Simulation summary

Compound, Space group, System, Method, Remark, Result
Ta(CH3O)5(NH3)* dissociation into Ta(CH3O)5* + NH3* on the nitrogen-terminated (10-11) surface of ε-TaN, -, -, harmonic transition-state theory on r2SCAN+rVV10//rev-vdW-DF2, the same calculation in rev-vdW-DF2 missed its lab check on barriers, "log10(kf/s⁻¹) at 200 °C 12.1; log10(kf/s⁻¹) at 300 °C 12.4; log10(kf/s⁻¹) at 400 °C 12.7; log10 of the reverse rate constant in s⁻¹ at 300 °C, per site at unit coverages -0.7"
B substituting for Si at the metastable form of the coincidence interface of Si-terminated NiSi2(111) with N-terminated TiN(111), -, "one solute atom per 0.88 nm², matched at 7:12 surface cells, rotated by 10.9°, TiN strained by -2.8% and -2.8%", r²SCAN, "this method missed its lab check; an idealized interface, with no sites tried inside the TiN; the clean interface may be only metastable; the fracture surfaces are metastable; the conductor would break within itself first", "Rice-Wang change in cleavage work per impurity atom (negative when embrittling), impurity left on the NiSi2 side of the cleaved interface 0.88 eV; change in work of separation per unit area, solute on the NiSi2 fracture surface 0.16 J/m^2"
scission of surface-bound Al(CH3)3 into surface-bound Al(CH3)2 and CH3 on Mo(321) predosed with Al to 5.4 atoms/nm², -, surface cell area 1.11 nm², harmonic transition-state theory on RPBE//rev-vdW-DF2, "the barrier may be too low, as DFT didn't follow the whole path; may be too fast, as any rise to the separated fragments isn't counted", log10 of the probability of reaction per surface impingement from the gas at 300 °C -3.8
adsorbate-free Ag(111) surface, -, "ordered monolayer of the carboxylic acid C12H25NO2 (R-COOH → RCOO* + ½ H2, R = 11-aminoundecyl), grafting density 3.97 molecules/nm², 2 per simulation cell", BEEF-vdW on rev-vdW-DF2 geometries, not checked against measurements, "per-molecule reaction energy ΔEr (from the uncoated surface and gaseous reactant, ΔEr < 0 favorable) -0.67 eV; substrate work function before coating 4.64 eV"
adsorbed Au monomer on Cu(110) stretched biaxially by 3%, -, -, transition-state theory on RPBE with r2SCAN+rVV10's prefactor, not checked against measurements, hopping rate per path in the second easiest direction at 25 °C 0.014 s⁻¹; hopping rate per path in the second easiest direction at 100 °C 9.7 s⁻¹; hopping rate per path in the second easiest direction at 250 °C 17000 s⁻¹; hopping rate per path in the second easiest direction at 400 °C 1e+06 s⁻¹
alpha-Al2O3, R-3c, "hydrogen interstitial defect complexed with zinc substituting for aluminum, spin magnetic moments of 0 and 1 μB in charge states 0 and -1, respectively, metastable in charge state -1", r²SCAN, "one charge is never the lowest (negative U); one vibration describes it poorly; from an extrapolated curve; such barriers missed their lab check, and real ones can be far lower", classical electron capture barrier at charge 0 from the configuration coordinate diagram 0.80 eV; Marcus barrier for conduction-band electron capture by the 0 charge state 0.52 eV
Al(C2H5)3 + Ti(CH3)Cl3 → Al(C2H5)3Cl + Ti(CH3)Cl2 reaction with all species adsorbed on Al-terminated Al3Ti(110), -, -, harmonic transition-state theory on optB88-vdW//rev-vdW-DF2, "the same calculation in rev-vdW-DF2 missed its lab check on barriers; the path's real top is probably higher; only an estimate, as no saddle converged; a reactant or product has no intact minimum", "log10 of the reverse rate constant in s⁻¹ at 300 °C, per site at unit coverages 6.8"
gaseous Mo(EtCp)H2, -, name: (ethylcyclopentadienyl)dihydridomolybdenum, binary-encounter-Bethe (BEB) theory on G0W0 levels//ωB97X-D3(BJ), not checked against measurements, total EI cross section (50 eV) 23.7 Å²; total EI cross section (70 eV) 24.6 Å²; total EI cross section (100 eV) 23.7 Å²; total EI cross section (200 eV) 18.5 Å²; total EI cross section (500 eV) 10.8 Å²; total EI cross section (1000 eV) 6.49 Å²
clean Si-Co-Si trilayer-terminated CoSi2(111), -, "C atom (bonded to H, 2 C and Co; one of 5 alike) of intact adsorbed CoCp(CO)2, adsorbed at a surface density of 0.91 × 10¹⁴ per cm²", r2SCAN ΔSCF on r2SCAN+rVV10 geometries, "not checked against measurements; partly dissociated, with a bond stretched by over 18%", "core-level C 1s binding-energy shift (relative to C bonded to H, 2 C and Co in gaseous CoCp(CO)2, after adding the adsorbate-free surface's work function) -0.98 eV; initial-state part of the C 1s shift (relative to C bonded to H, 2 C and Co in gaseous CoCp(CO)2, after adding the adsorbate-free surface's work function) 1.20 eV"
a-InGaZnO (In:Ga:Zn = 1:1:4), -, "Zn atom (with a share of the trapped electrons; neighbours O at 1.93, 2.07 and 2.08 Å; nearest metal Zn at 2.59 Å; 1.62 Å from the defect) at an O vacancy (charge 0; the missing O was bonded to 4 Zn; nearest metals Zn at 1.6 Å, Zn at 1.7 Å, Zn at 1.8 Å, Zn at 1.8 Å and Ga at 3.5 Å)", LAK on r2SCAN geometries, such values missed their lab check; a learned potential made the glass, QCC C_Q for Zn-67 -15.9 MHz; EFG asymmetry parameter η 0.86
MgAl2O4, Fd-3m, "spinel structure, in tension along [100], other stresses relaxed", r²SCAN, on a k-mesh that may miss the band edges; past the first instability in r2SCAN, computed band gap at 17.5% tensile strain 5.31 eV; computed band gap at 20% tensile strain 5.14 eV; computed band gap at 22.5% tensile strain 4.94 eV; computed band gap at 25% tensile strain 4.75 eV; computed band gap at 27.5% tensile strain 4.54 eV
melt-quenched amorphous InGaZnO4 (quench rate 3 K/ps), -, "In atom (with a share of the trapped electrons; neighbours O at 2.14, 2.20, 2.21, 2.24 and 2.65 Å; nearest metal In at 2.67 Å; 5.9 Å from the defect) at interstitial H (charge -1; as a hydroxyl; nearest metals Ga at 2.4 Å, Zn at 2.4 Å, In at 2.5 Å, In at 2.8 Å and Ga at 3.3 Å)", LAK ΔSCF on r2SCAN geometries, "not checked against measurements; a learned potential made the glass; it may ionize in a larger cell; metals trap two of the electrons, and in HSE06 such forms are almost never as stable as charge +1; includes a lasting rearrangement of the glass; without the cell's charged background, about 0.2 eV higher per unit of positive charge", "In 3d chemical shift in binding energy, referenced to the average of all In sites in the defect-free film -0.75 eV"